Within r²SCAN+rVV10//rev-vdW-DF2, the reaction cyclo[C(CH3)(O)CHCHCHCH]* → (MeCp)* + O* on Ir(211) (remark: the same calculation in rev-vdW-DF2 missed its lab check) is found to have an intrinsic activation energy of the surface step, from the adsorbed reactant of 1.16 eV.
AlH$_3$ on the (110) surface of tungsten was studied in rev-vdW-DF2, where its minimum adsorbate–surface Al–W distance equals 2.67 Å, its minimum adsorbate–surface H–W distance equals 1.81 Å and its r$_{max}$(Al–H), adsorbate-internal bonds equals 1.83 Å.
Within rev-vdW-DF2//r²SCAN+rVV10, the reaction Ga(Me2amd)* + H(Me2amd)(g) → Ga(Me2amd)2* + H* (on O) (Me2amd = N,N'-dimethylacetamidinate) at a top Ga atom (originally bonded to 3 O) on bare (010) face of beta-phase Ga$_2$O$_3$ (1.37 nm^2 surface supercell) (remark: not checked against measurements; a state may be metastable; the surface is metastable, as it has a lower form) is found to have a reaction energy of the ligand's uptake of -2.27 eV.
SiMeCl3 adsorbed on hydroxylated monoclinic HfO2(-111), with 2.3 terminal OH and 2.3 bridging OH per nm² (molecular adsorption, coverage 0.76 nm⁻²) was studied in rev-vdW-DF2//r²SCAN+rVV10 (remark: not checked against measurements; at best metastable, as a reacted form is lower in r2SCAN+rVV10), where its ΔE$_{ads}$ (negative means binding) equals -1.06 eV.
Within r²SCAN+rVV10, a 180° domain wall on the (010) plane of Pca2_1 Hf$_{0.5}$Zr$_{0.5}$O$_2$ (with the tetragonal pattern reversed and the polar layers in register, which is locally Pbca, cations ordered in planes that alternate along c, at +1% biaxial strain across the polar axis) (remark: not checked against measurements) is found to have a wall energy of -9 mJ/m², an energy barrier for collective wall migration by one step (O remains in its cation tetrahedron) of 600.1 mJ/m², a threshold field E$_{th}$ for barrierless rigid DW displacement at 0 K, O ions remaining in their cation tetrahedra of 39 MV/cm, a change in polarization across the wall, with oxygen staying in its cation tetrahedron of 100.6 μC/cm² and an expansion perpendicular to the domain wall of -3 pm.
B in place of Al paired with Sc in place of Al at the 180° domain wall on (10-10) in wurtzite AlN (the zigzag inversion boundary IDB*, charge 0, defect at (0.333, 0.667, 0) and (-0.667, -0.333, 0) of the non-polar parent's cell, one defect per 93 Å² of wall, wall moving held flat) was studied in PBEsol on r²SCAN+rVV10 geometries (remark: not checked against measurements), where its largest overall uphill energy for the domain wall to get past the defect, easier of the two directions equals 3.053 eV, its highest overall energy barrier for domain-wall motion past the defect in the harder direction equals 3.053 eV and its domain-wall motion barrier without the defect, for the same wall area equals 2.868 eV.
The ligand transfer O* + CCl4 → O-CCl3* + Cl*, which hands Cl to a top Sn atom (originally bonded to 5 O) on clean (110) facet of rutile-structured SnO$_2$ (1.29 nm^2 surface supercell) was studied in rev-vdW-DF2//r²SCAN+rVV10 (remark: not checked against measurements; other bonds change too; sensitive to the slab's thickness; the saddle covers only part of the step; the saddle may be that of another motion), where its transition-state energy relative to the final state, E$_{TS}$ − E$_{FS}$ equals 2.80 eV.
thermal ALD of Ru on Ru(0001) from Ru(C6H6)(chd), then CH3CH(CH3)OH (doses: 10 Pa for 2 s then 100 Pa for 10 s, with 5 s purges, chd: 1,3-cyclohexadiene) was studied in a mean-field microkinetic model on r²SCAN+rVV10//rev-vdW-DF2 (worse than guessing on published processes) (remark: this model missed its lab check; the model has no sink for the precursor's carbon, so any that stays limits growth; no growth of Ru, with solid C favoured; that may be false, as this functional puts deposition too far uphill), where its net GPC (Ru, 100 °C) equals 0.00 atoms/nm², its net GPC (Ru, 200 °C) equals 0.00 atoms/nm², its net GPC (Ru, 300 °C) equals 0.00 atoms/nm² and its net GPC (Ru, 400 °C) equals 0.00 atoms/nm².